Relaxed structures from a DFT study of the gas-phase ligand exchange Zr(N(CH3)2)4 + AlCl3 → Zr(N(CH3)2)3Cl + Al(N(CH3)2)Cl2

They can include metastable forms and fragments. Learned potentials proposed many of the starting structures.

A free molecule (6 C, 1 Cl, 18 H, 3 N and 1 Zr atoms, singlet), relaxed in ωB97X-D3(BJ):
29
pbc="F F F"
Zr -0.28 0.62 -0.238
C -0.838 -2.048 -1.924
H -1.343 -2.007 -2.909
H -1.084 -3.025 -1.466
H 0.249 -2.022 -2.095
N -1.234 -0.948 -1.074
C -2.661 -0.892 -0.805
H -3.256 -0.781 -1.731
H -3.018 -1.794 -0.27
H -2.902 -0.02 -0.165
C 2.904 0.402 0.045
H 3.489 -0.491 -0.25
H 2.68 0.316 1.12
H 3.554 1.287 -0.101
N 1.677 0.508 -0.711
C 1.875 0.643 -2.144
H 2.387 -0.238 -2.578
H 0.902 0.74 -2.664
H 2.463 1.545 -2.401
C 0.163 1.622 2.424
H -0.568 2.239 2.98
H 0.64 2.289 1.679
H 0.956 1.306 3.129
N -0.465 0.489 1.766
C -1.132 -0.421 2.67
H -1.927 0.087 3.25
H -1.594 -1.245 2.104
H -0.424 -0.865 3.396
Cl -1.216 2.7 -1.037

The products' complex (1 Al, 8 C, 3 Cl, 24 H, 4 N and 1 Zr atoms, singlet), relaxed in ωB97X-D3(BJ):
41
pbc="F F F"
Zr -0.674 -0.157 -0.351
C -0.724 2.779 0.12
H -0.293 3.788 0.221
H -1.781 2.865 -0.181
H -0.689 2.313 1.118
N 0.019 1.968 -0.866
C -0.152 2.56 -2.204
H -1.219 2.592 -2.471
H 0.257 3.584 -2.23
H 0.383 1.965 -2.954
C 2.333 -1.015 0.557
H 1.931 -1.901 1.078
H 3.326 -0.794 0.988
H 2.463 -1.264 -0.502
N 1.424 0.135 0.71
C 1.337 0.478 2.144
H 0.66 1.325 2.311
H 2.326 0.76 2.544
H 0.958 -0.377 2.725
C -1.254 -1.786 2.104
H -0.988 -1.576 3.158
H -2.081 -2.521 2.106
H -0.378 -2.276 1.644
N -1.605 -0.579 1.384
C -2.699 0.153 1.987
H -2.971 1.019 1.365
H -2.438 0.517 3
H -3.603 -0.478 2.076
C 0.097 -3.153 -1.19
H -0.555 -3.746 -1.858
H 1.142 -3.47 -1.372
H -0.16 -3.419 -0.154
N -0.072 -1.737 -1.414
C 0.197 -1.328 -2.783
H -0.486 -1.826 -3.496
H 0.038 -0.241 -2.904
H 1.243 -1.528 -3.078
Al 1.815 1.639 -0.362
Cl 2.667 3.259 0.703
Cl -2.687 0.453 -1.587
Cl 2.891 1.019 -2.085

An intermediate (1 Al, 8 C, 3 Cl, 24 H, 4 N and 1 Zr atoms, singlet), relaxed in ωB97X-D3(BJ):
41
pbc="F F F"
Zr 0.275 -0.193 0.034
C -0.681 2.724 -0.926
H -1.707 2.377 -0.726
H -0.717 3.514 -1.697
H -0.27 3.168 -0.009
N 0.162 1.6 -1.362
C -0.436 0.947 -2.545
H -0.49 1.636 -3.403
H 0.18 0.089 -2.862
H -1.453 0.589 -2.315
C 0.809 -2.832 -1.761
H 1.656 -3.522 -1.575
H 1.13 -2.127 -2.543
H -0.027 -3.435 -2.167
N 0.425 -2.124 -0.564
C -0.002 -3 0.514
H 0.799 -3.702 0.817
H -0.894 -3.595 0.241
H -0.276 -2.411 1.41
C -2.343 0.678 1.525
H -1.594 1.273 2.068
H -2.851 0.032 2.269
H -3.106 1.379 1.13
N -1.727 -0.106 0.474
C -2.707 -0.904 -0.239
H -3.26 -1.578 0.444
H -3.46 -0.273 -0.753
H -2.217 -1.532 -1.001
C 2.196 -0.727 2.348
H 3.203 -0.273 2.389
H 1.911 -1.021 3.376
H 2.273 -1.643 1.741
N 1.234 0.189 1.764
C 1.105 1.429 2.501
H 0.445 2.134 1.971
H 0.682 1.264 3.511
H 2.081 1.935 2.609
Al 1.981 2.026 -1.642
Cl 2.644 3.302 -0.096
Cl 2.711 -0.005 -1.343
Cl 2.317 2.719 -3.606
